First-principles data

Task: estimate the PBEsol result for NbSiC$_{2}$ (Cm) (remark: doubtful: it includes the strain energy of another functional's geometry).
Answer: energy of mixing ΔE$_{mix}$ (reference states: SiC and NbC, both in space group P63mc) 391.3 meV per atom